{"formula": "the reaction CH3NC(CH3)O* → CH3C(O)NCH2* + H* on Ni(111)", "xc": "RPBE//rev-vdW-DF2", "remark": "not checked against measurements", "reaction energy for separately adsorbed reactants and products [eV]": 0.29}
{"formula": "the reaction MoH2Cp2* → MoHCp2* + H* on Si-terminated hexagonal MoSi2(10-11)", "xc": "RPBE//rev-vdW-DF2", "remark": "this method puts whole depositions too far uphill; the surface itself rearranges", "reaction energy for separately adsorbed reactants and products [eV]": -0.28}